Calculated properties

compound  case  functional  remark  indium-115 quadrupolar coupling C_Q [MHz]  EFG asymmetry parameter η
amorphous InGaZnO4 of low density (5.53 g/cm³)  In atom (neighbours O at 2.14, 2.14, 2.19, 2.31 and 2.38 Å; H at 1.81 Å; nearest metal Zn at 3.17 Å; 1.81 Å from the defect) at interstitial H (charge -1; as H on metal; nearest metals In at 1.8 Å, In at 2.0 Å, In at 3.3 Å, Zn at 3.4 Å and Ga at 3.4 Å)  r2SCAN  such values missed their lab check, which had only other elements; a learned potential made the glass; usually not the lowest form at this charge  -154  0.30